DFT results

Calculations on the reaction HfCl4 → HfCl3* + Cl* at a full inhibitor layer of butyltrihydroxysilane (bound by Si(nBu)(OH)3 → SiC4H11O3* + ½ H2; 5.1 per nm²), less one molecule per cell, on Ru(0001) (clean surface) (1.57 nm² surface unit cell) with optB88-vdW//r2SCAN+rVV10 (remark: not checked against measurements; the reference layer relaxed to a lower form; the top may be a constrained point on the way into the layer) yield a ΔE‡ relative to the separated reactants of 0.34 eV and an increase in TS energy caused by the inhibitor, relative to the uninhibited surface, each at its best site of 2.59 eV.
Calculations on the reaction Ru(EtCp)2 → C14H17Ru* + H* (by C-H scission; Ru(EtCp)2 = bis(ethylcyclopentadienyl)ruthenium) at a full inhibitor layer of acetic acid (bound by AcOH + OH* → C2H3O2* + H2O; 3.8 per nm²), less one molecule per cell, on model Ru native oxide: disordered RuO2 overlayer on Ru(0001), 3.8 OH per nm² (1.57 nm² surface unit cell) with r2SCAN+rVV10 (remark: not checked against measurements; from a constrained structure, not a true saddle; one patch of a glass that a learned potential made; the reference layer relaxed to a lower form) yield a ΔE‡ relative to the separated reactants of 0.62 eV, an activation barrier from the adsorbed state of 1.61 eV and an increase in TS energy caused by the inhibitor, relative to the uninhibited surface, each at its best site of 1.04 eV.
Calculations on the reaction [C4H9S]* + Ru(EtCp)2 → EtCp* + [C4H9S]Ru(EtCp) (Ru(EtCp)2 = bis(ethylcyclopentadienyl)ruthenium) at a full inhibitor layer of butanethiol (bound by BuSH → C4H9S* + ½ H2; 5.9 per nm²), less one molecule per cell, on Cu(100) (clean surface) (1.01 nm² surface unit cell) with r2SCAN+rVV10 (remark: not checked against measurements; a higher saddle may lie on the way; an inhibitor lifts off the surface, over an unknown barrier; from a constrained structure, not a true saddle; includes a rearrangement of the surface; the reference layer relaxed to a lower form; the top may be a constrained point on the way into the layer) yield a ΔE‡ relative to the separated reactants of 2.81 eV.
Calculations on the reaction N-H* + Hf(NMe2)4 → N-Hf(NMe2)3* + HNMe2 (Hf(NMe2)4 = tetrakis(dimethylamido)hafnium) at a full inhibitor layer of octylphosphonic acid (bound by OctPO3H2 + NH2* → PC8H18O3* + NH3; 4.3 per nm²), less one molecule per cell, on amorphous Si3N4 with 4.3 NH2 and 4.3 NH per 100 Å² of surface (1.16 nm² surface unit cell) with r2SCAN+rVV10 (remark: not checked against measurements; from a constrained structure, not a true saddle; its edge-sharing tetrahedra may be unusually reactive; one patch of a glass that a learned potential made; the reference layer relaxed to a lower form; the slab has a lower form) yield a ΔE‡ relative to the separated reactants of 4.42 eV, an activation barrier from the adsorbed state of 5.08 eV and an increase in TS energy caused by the inhibitor, relative to the uninhibited surface, each at its best site of 5.33 eV.
With optB88-vdW//r2SCAN+rVV10, we obtain for the reaction Ru(tmm)(CO)3 → Ru(tmm)(CO)2* + CO (Ru(tmm)(CO)3 = tricarbonyl(trimethylenemethane)ruthenium) at a full inhibitor layer of aniline (bound by aniline → C6H6N* + H*; 2.7 per nm²) on adsorbate-free amorphous Al2O3 (1.11 nm² surface unit cell) (remark: not checked against measurements; an unconfirmed saddle; one patch of a glass that a learned potential made) a ΔE‡ relative to the separated reactants of 1.40 eV, an activation barrier from the adsorbed state of 2.63 eV and an increase in TS energy caused by the inhibitor, relative to the uninhibited surface, each at its best site of 1.53 eV.
Calculations on the reaction MoF6 → MoF4* + F* + F* (in which further bonds part too) on Ta(110) (clean surface) (1.23 nm² surface unit cell) with r2SCAN+rVV10 (remark: this method missed its lab check on barriers; a higher saddle may lie on the way; a lower path may exist; from a constrained structure, not a true saddle; its electronic state is in doubt; other bonds change too; the path was followed in a higher electronic state) yield a ΔE‡ relative to the separated reactants of -4.27 eV.
With optB88-vdW//r2SCAN+rVV10, we obtain for the reaction W(CO)6 → W(CO)5* + CO* at a full inhibitor layer of butanethiol (bound by BuSH → C4H9S* + ½ H2; 6.1 per nm²) on W(110) (clean surface) (1.48 nm² surface unit cell) (remark: not checked against measurements; other bonds change too; the inhibitors move aside, over an unknown barrier; the top may be a constrained point on the way into the layer) a ΔE‡ relative to the separated reactants of 5.42 eV and an increase in TS energy caused by the inhibitor, relative to the uninhibited surface, each at its best site of 9.66 eV.
With rev-vdW-DF2//r2SCAN+rVV10, we obtain for the reaction O-[C5H10F3Si]* + MoO2Cl2 → O-MoOCl2(O[C5H10F3Si])* at a full inhibitor layer of (dimethylamino)dimethyl(3,3,3-trifluoropropyl)silane (bound by SiMe2(C2H4CF3)(NMe2) + H* → SiC5H10F3* + C2H7N; 2.1 per nm²) on amorphous SiO2 with 4.1×10¹⁴ OH/cm² (1.45 nm² surface unit cell) (remark: not checked against measurements; an unconfirmed saddle; one patch of a glass that a learned potential made; the slab has a lower form) a ΔE‡ relative to the separated reactants of 1.53 eV and an activation barrier from the adsorbed state of 1.97 eV.
Calculations on the reaction Ru(dmbd)(CO)3 → RuC9H10O3* (in which its C bonds to the surface's N; Ru(dmbd)(CO)3 = tricarbonyl(2,3-dimethylbutadiene)ruthenium) on bare cubic TaN(100), distorted (1.54 nm² cell) with RPBE//r2SCAN+rVV10 (remark: r2SCAN+rVV10 missed its lab check on barriers; a structure isn't fully relaxed; its electronic state is in doubt; the ideal slab's distortion is peculiar to this cell) yield a ΔE‡ relative to the separated reactants of 0.56 eV.
With ωB97M-V//r2SCAN+rVV10, we obtain for the reaction GaCl3 → GaCl2* + Cl* at a full inhibitor layer of (dimethylamino)trimethylsilane (bound by SiMe3(NMe2) + H* → SiC3H9* + C2H7N; 2.5 per nm²), less one molecule per cell, on amorphous HfO2 with 6.7×10¹⁴ OH/cm² (1.19 nm² surface unit cell) (remark: not checked against measurements; from a constrained structure, not a true saddle; one patch of a glass that a learned potential made) a ΔE‡ relative to the separated reactants of -1.99 eV and an increase in TS energy caused by the inhibitor, relative to the uninhibited surface, each at its best site of -0.27 eV.
Calculations on the reaction O-[C6H11]* + HfCl4 → O-HfCl3* + [C6H11]Cl at a full inhibitor layer of 3-hexyne (bound by hexyne + H* → C6H11*; 2.8 per nm²) on wurtzite CoO(0001) with 5.7 bridging OH per nm² (a model of cobalt's native oxide) (1.40 nm² cell) with optB88-vdW//r2SCAN+rVV10 (remark: not checked against measurements; from a constrained structure, not a true saddle; this method nearly closes the oxide's gap) yield a ΔE‡ relative to the separated reactants of 2.44 eV and an activation barrier from the adsorbed state of 2.92 eV.
With r2SCAN+rVV10, we obtain for the reaction LaCp3 → C15H14La* + H* (by C-H scission, on the surface's metal atoms; LaCp3 = tris(cyclopentadienyl)lanthanum) at a full inhibitor layer of aniline (bound by aniline → C6H6N* + ½ H2; 4.5 per nm²) on TiN (100), bare (1.78 nm² surface unit cell) (remark: not checked against measurements; other bonds change too) a ΔE‡ relative to the separated reactants of 2.13 eV, an increase in TS energy caused by the inhibitor, relative to the uninhibited surface, each at its best site of 2.26 eV and a reaction energy to the adsorbed products, relative to the separated reactants of 2.08 eV.
With r2SCAN+rVV10, we obtain for the reaction [C4H9S]* + CoCp2 → C5H5* + [C4H9S]Co(C5H5) (CoCp2 = bis(cyclopentadienyl)cobalt) at a full inhibitor layer of butanethiol (bound by BuSH → C4H9S* + ½ H2; 6.1 per nm²), less one molecule per cell, on bare Co(0001) (1.47 nm² cell) (remark: not checked against measurements; a structure isn't fully relaxed; an inhibitor lifts off the surface, over an unknown barrier; from a constrained structure, not a true saddle; its electronic state is in doubt) a ΔE‡ relative to the separated reactants of 2.18 eV and an activation barrier from the adsorbed state of 2.71 eV.
Calculations on the reaction [C4H9S]* + Ru(EtCp)2 → EtCp* + [C4H9S]Ru(EtCp) (Ru(EtCp)2 = bis(ethylcyclopentadienyl)ruthenium) at a full inhibitor layer of butanethiol (bound by BuSH + OH* → C4H9S* + H2O; 5.5 per nm²) on hydroxylated wurtzite ZnO(0001) (5.6 bridging OH/nm²) (1.44 nm² surface unit cell) with optB88-vdW//r2SCAN+rVV10 (remark: not checked against measurements; from a constrained structure, not a true saddle; the polar slab has an unscreened field) yield a ΔE‡ relative to the separated reactants of 8.24 eV and an activation barrier from the adsorbed state of 8.90 eV.
Calculations on the reaction Ru(tmm)(CO)3 → Ru(tmm)(CO)2* + CO (Ru(tmm)(CO)3 = tricarbonyl(trimethylenemethane)ruthenium) at a full inhibitor layer of aniline (bound by aniline + OH* → C6H6N* + H2O; 3.3 per nm²) on OH-terminated hexagonal La2O3(0001) at a coverage of 10.0 OH nm⁻² (1.20 nm² surface unit cell) with r2SCAN+rVV10 (remark: not checked against measurements; from a constrained structure, not a true saddle; the slab has a lower form; the surface has many forms, and lower ones may exist) yield a ΔE‡ relative to the separated reactants of 3.13 eV, an activation barrier from the adsorbed state of 3.84 eV and an increase in TS energy caused by the inhibitor, relative to the uninhibited surface, each at its best site of 2.33 eV.